Calculated properties

DFT (PBEsol) gives MnRu₄Pb₃ in #139 (+0.8% biaxial strain in the (001) plane) a net magnetization of 0.0 μ_B/atom.